Within HSE06, a Se-for-Br substitution in AgLaFr2Br6 in Fm-3m (1 in every 18 substituted) (remark: doubtful: it includes the strain energy of another functional's geometry) is found to have a substitution energy of 2.78 eV.
A Sn-for-In substitution in InLiSi2O6 pyroxene (1 in every 4 substituted) was studied in r2SCAN+rVV10, where its substitution energy equals 2.14 eV.
A Pb-for-In substitution in Al2InC in P6_3/mmc (1 in every 8 substituted) was studied in PBEsol, where its substitution energy equals 0.35 eV.
Within PBEsol, a B-for-C substitution in magnesium cyanamide (MgCN2) in I-42d (1 in every 8 substituted) is found to have a substitution energy of 1.14 eV.
Within PBEsol, a Co-for-Pd substitution in Au3Pd in P6_3/mmc (1 in every 6 substituted) (remark: doubtful) is found to have a substitution energy of 1.18 eV.
Within HSE06, an Y-for-Sc substitution in ZnAu2Sc in Fm-3m (1 in every 8 substituted) is found to have a substitution energy of -0.01 eV.
A Nb-for-Sn substitution in SnZrS3Se in Imm2 (1 in every 4 substituted) was studied in PBEsol, where its substitution energy equals -2.20 eV.
Within HSE06, Sb substituting for B in cubic BAs in F-43m (1 in 27) (remark: doubtful: it includes the strain energy of another functional's geometry) is found to have a substitution energy of 6.08 eV.
Within MACE-MPA-0 (machine-learned potential), a Pb-for-Au substitution (site 2 of 2) in Au4Tl2S3 in Pmmn (1 in every 16 substituted) is found to have a substitution energy of 0.19 eV.
Within SevenNet-0 (machine-learned potential), Si substituting for Ga (site 4 of 4) in Ga6AsSb5 in R3 (1 in 12) is found to have a substitution energy of 0.70 eV.
Within r2SCAN+D3(BJ), an As-for-S substitution in SnCdAg2S4 in I-42m (1 in every 16 substituted) is found to have a substitution energy of 1.69 eV.
A Na-for-Ti substitution in hexagonal zinc metatitanate (1 in every 8 substituted) was studied in HSE06 (remark: doubtful: it includes the strain energy of another functional's geometry), where its substitution energy equals 11.54 eV.
Within LDA, an I-for-S substitution (site 2 of 2) in Pt2ZrS2Te4 in P3m1 (1 in every 8 substituted) (remark: doubtful: it includes the strain energy of another functional's geometry) is found to have a substitution energy of 0.41 eV.
Within HSE06, Ge substituting for Cr in Tl2Cr2PbO8 in R-3m (1 in 4) is found to have a substitution energy of 3.52 eV.
Zn substituting for Ga (site 1 of 5) in InGa5PSb5 in P3m1 (1 in 20) was studied in PBEsol (remark: doubtful), where its substitution energy equals 0.24 eV.
Within r²SCAN, Ag substituting for Rh (site 2 of 3) in Sr2MgRh4As3 in C222 (1 in 12) is found to have a substitution energy of 1.44 eV.
Within MS-PBEl, a W-for-vanadium substitution (next to 3 Ge and 7 Si) in Mo2V2Ge3Si5 in Amm2 (1 in every 6 substituted) (remark: doubtful: it includes the strain energy of another functional's geometry) is found to have a substitution energy of 0.27 eV.
Within PET-OMat-S (machine-learned potential), a Hf-for-Zr substitution in TaZr3Ca4N8 in R-3m (1 in every 6 substituted) is found to have a substitution energy of -0.25 eV.
Within r2SCAN+D3(BJ), C substituting for S in GeS2 in P42/nmc (1 in 16) is found to have a substitution energy of 4.62 eV.
A Zr-for-Nb substitution in Co4WNb in P-3m1 (1 in every 6 substituted) was studied in PET-OMAD-S (machine-learned potential), where its substitution energy equals -0.35 eV.
Within PET-OMAD-S (machine-learned potential), a Ge-for-Sn substitution (site 4 of 4) in Sn4Cu3Ag9 in Pm (1 in every 8 substituted) is found to have a substitution energy of 0.43 eV.
Within PET-OMat-S (machine-learned potential), a Ga-for-In substitution in TiAl3-type InPd3 (1 in every 8 substituted) is found to have a substitution energy of 0.04 eV.
Be substituting for Sn in SnS2 in I41/amd (1 in 8) was studied in HSE06 (remark: doubtful: it includes the strain energy of another functional's geometry), where its substitution energy equals 2.02 eV.
A Ni-for-Pt substitution (14-fold site) in Pt3Mg4 in R-3m (1 in every 12 substituted) was studied in PBEsol, where its substitution energy equals 1.32 eV.